Simulation summary

Q: What does DFT (r2SCAN) give for ruthenium in an interstitial position in diamond-cubic Ge (Fd-3m)?
A: The nearest-neighbour Ru–Ge distance, charge state -1 is 2.46 Å.

Q: What does hybrid DFT (HSE06) give for ruthenium in an interstitial position in orthorhombic GeSe?
A: The nearest-neighbour Ru–Ge distance, charge state +2 is 2.36 Å, the nearest-neighbour Ru–Ge distance, charge state 0 is 2.38 Å, the nearest-neighbour Ru–Ge distance, charge state -1 is 2.36 Å and the nearest-neighbour Ru–Ge distance, charge state -2 is 2.36 Å.